hexagonal Ga2S3 (P61)
functional: r²SCAN
vibrational free energy (50 K): 42 meV/atom
vibrational free energy (100 K): 39 meV/atom
vibrational free energy (200 K): 24 meV/atom
vibrational free energy (298 K): -1 meV/atom
vibrational free energy (600 K): -118 meV/atom
vibrational free energy (1000 K): -331 meV/atom

Gd<sub>4</sub>Si<sub>3</sub>S<sub>12</sub> (R3c)
functional: r²SCAN
vibrational free energy (50 K): 44 meV/atom
vibrational free energy (100 K): 40 meV/atom
vibrational free energy (200 K): 24 meV/atom
vibrational free energy (298 K): -1 meV/atom
vibrational free energy (600 K): -119 meV/atom
vibrational free energy (1000 K): -334 meV/atom